Calculated properties

[LAK on r2SCAN geometries] amorphous InGaZnO4, In atom (bonded to 5 O at 2.09 to 2.24 Å), defect-free, melt-quenched sample 7 (remark: such values missed their lab check, which had only other elements; a learned potential made the glass): C_Q(¹¹⁵In) = -154 MHz